pristine W(110), C atom (bonded to 3 H and Pt; one of 2 alike) of intact adsorbed Pt(MeCp)Me3, 0.88 nm⁻² coverage by PBEsol ΔSCF on r²SCAN+rVV10 geometries (remark: its lab check passed, but had no case like this; partly dissociated, with a bond stretched by over 18%; at best metastable, as a reacted form is lower) -> C 1s BE (vs. E_F, one-point calibration to experiment) 283.22 eV
bare amorphous InGaZnO4, one impact of a neutral 35 eV Ar atom, incident along the normal, on a line that passes 0.86 Å from O 2.0 Å below the top and 1.02 Å from Zn 2.0 Å below the top, slab at 0 K, depths below the host's highest atom, negative above it by r²SCAN molecular dynamics (remark: one trajectory, not a mean; a learned potential made the glass) -> E_kin of the slab at 34.2 fs 18.42 eV, E_kin of the slab at 54.8 fs 21.13 eV, E_kin of the slab at 112 fs 12.75 eV, E_kin of the slab at 144.1 fs 13.20 eV, E_kin of the slab at 174.1 fs 13.27 eV, E_kin of the slab at 232.9 fs 13.53 eV
CH3OH* on CO-precovered Ir(111), 3.9 CO nm⁻², lateral cell area: 1.03 nm² by rev-vdW-DF2 -> net charge of the adsorbed species by Bader analysis 0.10 e, ΔWF on adsorption -0.61 eV, highest-frequency harmonic mode of the adsorbate 3546 cm⁻¹
diamond-cubic Ge in Fd-3m, As–vacancy pair, at the measured lattice, charge -2, spin 1/2, about Cs symmetry, nucleus: Ge with 4 Ge at 2.45 to 2.46 Å, 4.31 Å from the atom with the most spin, mean of 2 alike by PBEsol on HSE06 geometries (remark: probably depends on the cell's size; sensitive to the k-mesh) -> atomic spin population (Voronoi partitioning) 0.015 electrons
SiF3N(CH3)2 adsorbed on Co/Si-terminated CoSi2(110) by rev-vdW-DF2 -> ΔE_ZPE upon adsorption 0.04 eV, net charge of the adsorbed species by Bader analysis -0.01 e, work-function difference between the surface with and without the adsorbate, one adsorbate per 1.21 nm² -0.52 eV, highest-frequency harmonic mode of the adsorbate 3030 cm⁻¹
pristine Ta(110), reacted TaCl5 (split into Cl3Ta (on Ta) and 2 × Cl (on Ta)), 0.81 nm⁻² coverage by r²SCAN on r²SCAN+rVV10 geometries (remark: other products may be lower) -> Φ (with adsorbate) 4.55 eV
aqueous oxidation of the Si-B bond of SiF3-BH3⁻ (a cluster model of boron-doped silicon) by peracetic acid, 3 extra explicit H2O, [etchant] = 1 M, multistep oxidation pathway by ωB97M-V/SMD//B3LYP-D4 (remark: this method missed its lab check; the change with temperature is unreliable) -> effective activation Gibbs energy at 80 °C (maximum rise above the lowest preceding minimum, reactants included) 127.3 kJ/mol, base-10 logarithm of the per-bond Eyring rate in s⁻¹ at 80 °C and an etchant concentration of 1 mol L⁻¹ -6.0
wurtzite GaN in P6_3mc, Zn replacing Ga paired with F replacing N, most favourable atomic arrangement for each defect charge by DD-r²SCAN (remark: not checked against measurements) -> charge-state transition level (1+/1−) referenced to the VBM 3.40 eV, pressure coefficient of the energy separation from the VBM up to the (+1/-1) level 0 meV/GPa, pressure derivative of the (+1/-1) level depth below the conduction-band minimum 37 meV/GPa
HfS2 (P-3m1) with 2.08% of the S sites occupied by N (6.2×10²⁰ cm⁻³), bulk layered host at its undoped r2SCAN+rVV10 lattice constants, regularly spaced neutral dopants, without spin-orbit effects by LAK on r²SCAN+rVV10 geometries (remark: not checked against measurements) -> Fermi energy measured down from the top of the valence band in the dopant-free host with as many holes and a uniform neutralizing background 0.126 eV
bare bixbyite In2O3(111), reaction MoO2Cl2 → MoO2Cl* + Cl* (dissociative adsorption), lateral cell area of 1.78 nm² by rev-vdW-DF2//r²SCAN+rVV10 (remark: not checked against measurements; the product has a lower form) -> reaction energy relative to the separated reactants -2.27 eV, reaction energy for the lowest-energy site found, from separated reactants to product -2.55 eV
threefold-coordinated Si defect (bonded to three Si) to which S is added, near the interface of HfO2 on (001)-oriented Si, 0.6 Å deep in Si, interface 1, top HfO2/Si(001) interface by DFT-HSE06 (remark: one site in one model; the passivant also bonds to other atoms; the defect moves or rebonds away from this site; this method missed its lab check) -> 29Si isotropic hyperfine interaction at the main spin-bearing atom, charge state 0 -337.8 MHz
monoclinic HfO2, Li interstitial paired with Ca replacing Hf, charge 0, spin 1/2, about C1 symmetry, nucleus: Hf with 7 O at 2.07 to 2.17 Å, 2.07 Å from the atom with the most spin by PBEsol on HSE06 geometries (remark: this charge is never the stable one) -> atomic spin population (Voronoi partitioning) -0.012 electrons
Al(CH3) adsorbed on Al/Rh-terminated RhAl(110) precovered with 4.0 Cl per nm², 1.01 nm² cell by r²SCAN+rVV10//rev-vdW-DF2 (remark: the same calculation in rev-vdW-DF2 missed its lab check on clean surfaces) -> reaction energy of formation from solid aluminum, gaseous CH4 and gaseous H2 -0.77 eV, coverage-induced change in adsorption energy from the clean surface (positive if weaker) 0.25 eV
sphalerite (ZnS), N replacing S, total spin moment of 1 μB in the 0 charge state and 0 μB in the -1 charge state by DD-r²SCAN (remark: from an extrapolated curve; such values missed their lab check) -> reorganisation energy λ for q = 0, starting at the q = -1 equilibrium geometry 0.60 eV
sinoite (Si2N2O), Bi replacing Si, charge -2, spin 1/2, about C1 symmetry, nucleus: N with 3 Si at 1.72 to 1.74 Å, 3.18 Å from the atom with the most spin by DFT-HSE06 (remark: this charge is never the stable one) -> net p-electron spin within the atom's projector augmented-wave sphere 0.024 electrons
3rd TS for Si-O cleavage with HF2⁻(aq) as the etching species and the Si(OSiH3)(OH)2-OSiH3 cluster standing in for SiO2, 2 further explicit waters, etchant at 1 mol/L, associative path; at this point: Si-O breaks by ωB97M-V/SMD//B3LYP-D4 -> Wiberg bond index of the Si–O bond to the leaving group 0.24, IAO net charge q(Si) of the central atom 1.93 e, charge of the departing O atom in the intrinsic atomic orbital basis -0.88 e